Calculated properties

Q: What does TM give for Fe3CoPt2 in P2/m?
A: The net magnetic moment μ is 1.83 μ_B/atom.

Q: What does SOGGA11-X give for Ga4Se3S in P63mc?
A: The calculated direct gap E_g,dir is 3.609 eV.